[r2SCAN with HSE06 band edges] monoclinic lithium hexatitanate (Li2Ti6O13) (space group C2/m, monoclinic), V_O center, 4i site at (0.16, 0, 0.9) (remark: further charges may be stable): (+2/+1) thermodynamic transition level above the valence band edge = 3.72 eV, (+2/+1) thermodynamic transition level below the conduction band edge = 0.91 eV
[r2SCAN meta-GGA] Tb4N2Se3 (space group C2/m), (31-2) surface, ending in N over Tb4Se3 (remark: 4f levels left out): calculated energy gap at the surface = 1.55 eV
[r2SCAN meta-GGA] o-hafnium oxide (space group Pca2_1, orthorhombic), Y_Hf–Si_Hf center: E_bind (Si_Hf (q = +1) + Y_Hf (q = -1) → (Si_Hf–Y_Hf) (q = 0), positive means attraction) = 0.46 eV, E_bind (Si_Hf (q = 0) + Y_Hf (q = -1) → (Si_Hf–Y_Hf) (q = -1), positive means attraction) = 0.34 eV, E_bind (Si_Hf (q = -2) + Y_Hf (q = -1) → (Si_Hf–Y_Hf) (q = -3), positive means attraction) = -0.06 eV
[r2SCAN+rVV10 with HSE06 band edges] cubic potassium antimonide, V_Sb center: (+2/+1) thermodynamic transition level above the valence band edge = 0.69 eV, (+2/+1) thermodynamic transition level below the conduction band edge = 0.78 eV, (+1/0) thermodynamic transition level above the valence band edge = 1.46 eV, donor ionization energy (+1/0) = 0.01 eV
[r2SCAN+rVV10] monoclinic SSeSn3Te (space group P2_1/m, monoclinic): layer thickness between outermost atomic planes = 7.57 Å, interlayer spacing in the crystal = 8.21 Å, distance of closest approach between atoms of different layers = 3.46 Å
[RPA+ on HSE06's orbitals] 4H-silicon carbide, aluminum hopping between interstitial positions, q=+1 (remark: this method missed its lab check): ΔE_m for migration in the (0 0 1) plane = 1.28 eV
[r2SCAN meta-GGA] orthorhombic CaIn4Rh(101) (space group Pmma, orthorhombic), top layer Ca, then In: workfunction = 3.46 eV
[r2SCAN with HSE06 band edges] orthorhombic AgAuBa4O6 (space group Cmcm, orthorhombic): p-type pinning energy E_pin(p) − E_VBM = -0.24 eV, n-type doping limit (E_CBM − E_F) = 0.91 eV